Br6KLiW (space group P-31c) | r2SCAN+U+rVV10 | electron band mass: 2.10 m_e
Br6K2TlU (space group C2/m) | r2SCAN+U | electron band mass: 1.40 m_e
PbF2 (space group Fm-3m) | r²SCAN | electron band mass: 0.75 m_e
C7H5N4Tl (space group C2/c) | r2SCAN+rVV10 | electron band mass: 4.50 m_e